Crystal; Case; Theory; Remark; Vertical transition level relative to the a-HfO2 valence band maximum, q = -1 → -2 [eV]; Relaxation energy after the vertical transition from charge -1 to -2 [eV]; ΔQ (-1/-2) [amu^½ Å]
O interstitial near the amorphous HfO2/amorphous Al2O3 interface; distance to interface 1 = 1.5 Å, in a-Al2O3, CN(O) = 2 at q = +2, CN(Al) = 2 and CN(Hf) = 1 at q = -2; HSE; "one site in one model; a metastable level; not converged with the cell's size; this method missed its lab check; includes rebonding"; 3.42; 2.16; 6.0